MgB2Se4 in I4/m, on the lattice of MgB2S4 | DFT (PBEsol) | Voigt–Reuss–Hill shear modulus: 30.04 GPa | Hill Young's modulus EH: 79.93 GPa | c11: 106.2 GPa | c12: 69.04 GPa | c13: 45.11 GPa
trigonal HfO₆SrTe in P312 | N12 | Voigt–Reuss–Hill shear modulus: 45.62 GPa | Hill Young's modulus EH: 118.0 GPa | c11: 222.9 GPa | c12: 109.3 GPa | c13: 49.98 GPa
WO2 in Fm-3m | PET-MAD-S 1.6 (machine-learned potential) | Voigt–Reuss–Hill shear modulus: 173.1 GPa | Hill Young's modulus EH: 432.5 GPa | energy difference ΔE vs. the rutile-type polymorph: 442.8 meV per atom | Poisson's ratio (Voigt–Reuss–Hill average): 0.250
MoAl5 in R32 | MACE-MPA-0 (machine-learned potential) | Voigt–Reuss–Hill shear modulus: 76.74 GPa | Hill Young's modulus EH: 195.0 GPa | c11: 231.9 GPa | c12: 88.21 GPa | c13: 87.75 GPa | c33: 290.8 GPa
Mg3In2O6 in R3m | SevenNet-l3i5 (machine-learned potential) | Voigt–Reuss–Hill shear modulus: 45.76 GPa | Hill Young's modulus EH: 121.2 GPa | c11: 194.8 GPa | c12: 117.9 GPa | c13: 66.91 GPa | c33: 163.5 GPa
monoclinic As₂Fe₂O₇ in P2₁/c | MACE-MPA-0 (machine-learned potential) (remark: doubtful: it relaxed to a cell whose proportions differ from the given one's by over 8%) | Voigt–Reuss–Hill shear modulus: 30.20 GPa | Hill Young's modulus EH: 79.36 GPa | Poisson's ratio (Voigt–Reuss–Hill average): 0.314 | aggregate compressional wave velocity VP: 5.071 km/s | polycrystalline transverse sound velocity: 2.641 km/s | θD from elastic constants: 373.9 K
hexagonal AlC₂Cr₂Mo in P6₃/mmc | PET-OMat-S (machine-learned potential) | Voigt–Reuss–Hill shear modulus: 98.77 GPa | Hill Young's modulus EH: 249.9 GPa | c11: 326.9 GPa | c12: 94.17 GPa | c13: 120.1 GPa | c33: 275.5 GPa
tetragonal Li₃NbO₄ in I4̄2m | DFT (PBEsol) | Voigt–Reuss–Hill shear modulus: 31.50 GPa | Hill Young's modulus EH: 81.25 GPa | c11: 86.85 GPa | c12: 53.26 GPa | c13: 53.30 GPa
orthorhombic B₄La₂Ni₄Rh in Fmmm | MACE-MPA-0 (machine-learned potential) (remark: doubtful: it relaxed to a cell whose proportions differ from the given one's by over 8%) | Voigt–Reuss–Hill shear modulus: 57.93 GPa | Hill Young's modulus EH: 155.0 GPa | Poisson's ratio (Voigt–Reuss–Hill average): 0.338 | aggregate compressional wave velocity VP: 5.569 km/s | polycrystalline transverse sound velocity: 2.756 km/s | θD from elastic constants: 391.3 K
La2P in I4/mmm | MACE-MPA-0 (machine-learned potential) | Voigt–Reuss–Hill shear modulus: 34.84 GPa | Hill Young's modulus EH: 88.38 GPa | c11: 100.0 GPa | c12: 41.56 GPa | c13: 42.94 GPa | c33: 119.3 GPa
tetragonal AgAuCo₄Y₆ in I4/mmm | r2SCAN meta-GGA (remark: doubtful) | Voigt–Reuss–Hill shear modulus: 38.65 GPa | Hill Young's modulus EH: 99.33 GPa | c11: 127.4 GPa | c12: 42.06 GPa | c13: 57.33 GPa | c33: 125.4 GPa
tetragonal As₃Ga₂In₄N₃ in P4̄m2 | PET-MAD-S 1.6 (machine-learned potential) | Voigt–Reuss–Hill shear modulus: 38.23 GPa | Hill Young's modulus EH: 100.6 GPa | c11: 150.8 GPa | c12: 50.85 GPa | c13: 72.19 GPa | c33: 126.8 GPa
PbMoF6 in Fm-3m | PET-OMat-S (machine-learned potential) | Voigt–Reuss–Hill shear modulus: 15.19 GPa | Hill Young's modulus EH: 41.23 GPa | energy per atom referenced to the R3̄m structure: -46.22 meV per atom | Poisson's ratio (Voigt–Reuss–Hill average): 0.357
Ti3ZrBi2P2 in P-3m1, P3m1 order with 4% unlike pairs | DFT (PBEsol) | Voigt–Reuss–Hill shear modulus: 62.62 GPa | Hill Young's modulus EH: 158.9 GPa | highest phonon frequency at q = 0 for the cell used in the calculation: 412.8 cm^-1 | Poisson's ratio (Voigt–Reuss–Hill average): 0.269 | aggregate compressional wave velocity VP: 5.042 km/s | polycrystalline transverse sound velocity: 2.834 km/s
TlLi2BiCl6 in R-3 | SevenNet-0 (machine-learned potential) | Voigt–Reuss–Hill shear modulus: 6.98 GPa | Hill Young's modulus EH: 18.33 GPa | c11: 28.46 GPa | c12: 10.96 GPa | c13: 10.57 GPa | c33: 26.36 GPa
orthorhombic LaRuSi₂ in Cmcm | SevenNet-0 (machine-learned potential) | Voigt–Reuss–Hill shear modulus: 36.37 GPa | Hill Young's modulus EH: 97.55 GPa | Poisson's ratio (Voigt–Reuss–Hill average): 0.341 | aggregate compressional wave velocity VP: 4.848 km/s | polycrystalline transverse sound velocity: 2.380 km/s | θD from elastic constants: 297.4 K
hexagonal AgAl₂HgO₄ in P6̄m2 | MACE-MPA-0 (machine-learned potential) | Voigt–Reuss–Hill shear modulus: 44.85 GPa | Hill Young's modulus EH: 118.8 GPa | c11: 265.6 GPa | c12: 97.68 GPa | c13: 29.13 GPa | c33: 199.9 GPa
monoclinic Al₄O₈Si in C2/m | rigid-ion Morse (force field) | Voigt–Reuss–Hill shear modulus: 100.1 GPa | Hill Young's modulus EH: 258.0 GPa | Poisson's ratio (Voigt–Reuss–Hill average): 0.288 | aggregate compressional wave velocity VP: 9.603 km/s | polycrystalline transverse sound velocity: 5.237 km/s | θD from elastic constants: 828.8 K
tetragonal CLaOs₂Zn₂ in P4/mmm | PET-OMat-S (machine-learned potential) | Voigt–Reuss–Hill shear modulus: 90.53 GPa | Hill Young's modulus EH: 228.2 GPa | c11: 361.6 GPa | c12: 103.8 GPa | c13: 78.95 GPa | c33: 225.4 GPa
tetragonal As₄HgMgPb₂ in I4̄ | WC | Voigt–Reuss–Hill shear modulus: 16.17 GPa | Hill Young's modulus EH: 43.35 GPa | c11: 57.38 GPa | c12: 40.19 GPa | c13: 38.13 GPa | c33: 60.24 GPa
trigonal O₆SrTeZr in P312 | MACE-MPA-0 (machine-learned potential) | Voigt–Reuss–Hill shear modulus: 40.02 GPa | Hill Young's modulus EH: 103.5 GPa | c11: 185.7 GPa | c12: 91.83 GPa | c13: 42.51 GPa | c33: 94.02 GPa
hexagonal CoFe₂Pd in P6̄m2 | MACE-MPA-0 (machine-learned potential) | Voigt–Reuss–Hill shear modulus: 42.53 GPa | Hill Young's modulus EH: 116.8 GPa | c11: 228.2 GPa | c12: 149.3 GPa | c13: 89.77 GPa | c33: 268.5 GPa
tetragonal CdRb₂SnTe₄ in I4̄2m | PET-OMAD-S (machine-learned potential) | Voigt–Reuss–Hill shear modulus: 9.76 GPa | Hill Young's modulus EH: 24.17 GPa | c11: 28.03 GPa | c12: 7.82 GPa | c13: 6.94 GPa | c33: 40.62 GPa
YScSe in P4/nmm | PET-MAD-S 1.6 (machine-learned potential) | Voigt–Reuss–Hill shear modulus: 35.26 GPa | Hill Young's modulus EH: 90.58 GPa | c11: 101.2 GPa | c12: 82.48 GPa | c13: 34.67 GPa | c33: 126.2 GPa
rhombohedral AlCdSbTe in R3m | r2SCAN meta-GGA | Voigt–Reuss–Hill shear modulus: 22.44 GPa | Hill Young's modulus EH: 58.18 GPa | c11: 80.25 GPa | c12: 31.16 GPa | c13: 28.30 GPa
tetragonal AlFeO₄ in I4₁md | CHGNet 0.3.0 (machine-learned potential) | Voigt–Reuss–Hill shear modulus: 51.61 GPa | Hill Young's modulus EH: 136.5 GPa | Poisson's ratio (Voigt–Reuss–Hill average): 0.323 | aggregate compressional wave velocity VP: 6.869 km/s | polycrystalline transverse sound velocity: 3.515 km/s | θD from elastic constants: 549.2 K
hexagonal K₂NbS₄V in P6̄m2 | DFT (PBEsol) | Voigt–Reuss–Hill shear modulus: 50.22 GPa | Hill Young's modulus EH: 123.7 GPa | c11: 143.2 GPa | c12: 48.91 GPa | c13: 33.73 GPa
tetragonal Ag₂As₂CuFeO₈ in P4̄ | PET-OMat-S (machine-learned potential) (remark: doubtful: it relaxed to a cell whose proportions differ from the given one's by over 8%) | Voigt–Reuss–Hill shear modulus: 14.77 GPa | Hill Young's modulus EH: 40.30 GPa | c11: 116.1 GPa | c12: 75.28 GPa | c13: 46.05 GPa | c33: 35.31 GPa
monoclinic Co₄GePd₄Si₃ in Pm | PET-OMat-S (machine-learned potential) | Voigt–Reuss–Hill shear modulus: 53.61 GPa | Hill Young's modulus EH: 145.8 GPa | Poisson's ratio (Voigt–Reuss–Hill average): 0.360 | aggregate compressional wave velocity VP: 5.271 km/s | polycrystalline transverse sound velocity: 2.466 km/s | θD from elastic constants: 352.9 K
monoclinic CaFS in C2/m | r2SCAN meta-GGA | Voigt–Reuss–Hill shear modulus: 21.87 GPa | Hill Young's modulus EH: 57.65 GPa | Poisson's ratio (Voigt–Reuss–Hill average): 0.318 | aggregate compressional wave velocity VP: 5.513 km/s | polycrystalline transverse sound velocity: 2.848 km/s
triclinic C₁₈H₁₂N₂Se₂ in P1̄ | r2SCAN+D3(BJ) (remark: doubtful: it relaxed to a cell whose proportions differ from the given one's by over 8%) | Voigt–Reuss–Hill shear modulus: 5.78 GPa | Hill Young's modulus EH: 15.13 GPa | Poisson's ratio (Voigt–Reuss–Hill average): 0.308
Ca2Mg2SiGe in Cm | MACE-MPA-0 (machine-learned potential) | Voigt–Reuss–Hill shear modulus: 36.17 GPa | Hill Young's modulus EH: 87.64 GPa | highest phonon frequency at q = 0 for the cell used in the calculation: 263.4 cm^-1 | relative energy vs. Pmc21 ordering: -0.231 meV per atom | Poisson's ratio (Voigt–Reuss–Hill average): 0.212 | aggregate compressional wave velocity VP: 5.997 km/s